Calculated properties

underdense amorphous InGaZnO4 of density 5.24 g/cm³, Zn atom (bonded to 5 O at 1.93 to 2.39 Å), pristine structure from quench run 2 by r²SCAN with semicore states (remark: such values missed their lab check; a learned potential made the glass) => ⁶⁷Zn quadrupolar coupling constant C_Q -24.0 MHz